crystal  space group  method  remark  result
Zr2TeSe  Imma, orthorhombic  GGA-PBEsol  doubtful: it relaxed to a cell whose proportions differ from the given one's by over 8%  near-Fermi-level density of states (DOS, window half-width ≈ 0.4 eV) 0.583 states/eV per atom; highest Γ-point phonon frequency of the simulation cell 224.0 cm⁻¹; formation energy referenced to the P4/nmm phases of ZrSe and ZrTe 28.82 meV per atom
CaPd2Sn  C2/m  GGA-PBEsol  -  near-Fermi-level density of states (DOS, window half-width ≈ 0.4 eV) 0.478 states/eV per atom